DFT results

Ag2BaS2 [P-3m1, #164] by r²SCAN+rVV10 -> magnetic moment per atom 0.0 μ_B/atom
La3CsSbTe [Immm, #71], spin polarization neglected by DFT-PBE -> calculated density 5.22 g/cm^3, cohesive energy 4.03 eV per atom, density of states at the Fermi level 0.87 per eV per atom
K2PdF4 [I4/mmm] by r²SCAN+rVV10 -> magnetic moment per atom 0.0 μ_B/atom
(111)-oriented NiTh surface [Pnma, #62], spin polarization neglected by DFT-PBE -> surface energy σ 1.3 J/m^2
MoH2 [Fm-3m] by r²SCAN+rVV10 -> magnetic moment per atom 0.0 μ_B/atom
lithium-doped CuI with a dopant concentration of 10^15.5 cm⁻³, grown at 270 °C with anion share 0.9 and a hydrogen partial pressure of 10^0 bar by HSE (33% exact exchange) defect energies with mass action (remark: hydrogen from H2 or its compound with the anion, whichever gives it the lower chemical potential) -> log10 of the hole concentration in cm⁻³ 20.47, log10(compensating charge concentration [cm^-3]) 12.01, log₁₀ solid solubility (cm⁻³) 20.52, supersaturation (μ − μ_sat) -0.542 eV
ZrGe2 [Cmcm, #63], interstitial H atom by DFT-r2SCAN -> single-atom hydrogen binding energy in the host -1.05 eV, volume occupied by a single inserted H atom 4.8 Å³, change in total magnetization of the cell upon insertion of one H atom 0.00 μ_B
PtTe5 [P2/m] by r²SCAN+D4 -> magnetic moment per atom 0.0 μ_B/atom
SnAcI [P-3m1, #164] by r²SCAN+rVV10 -> ΔE_f -1.2 eV per atom
TiInSBr5 [P-1, #2] by r²SCAN+rVV10 -> ΔE_f -1.2 eV per atom
Rb2CF6 [I-42m, #121] by DFT-r2SCAN -> calculated energy gap 5.6 eV
defect chalcopyrite HgGa2S4 [I-4] by DFT-HSE06 -> calculated energy gap 2.7 eV; vs experimental value: band gap 2.79 eV (300 K, data interpreted as indirect gap, unpolarized, optical measurements)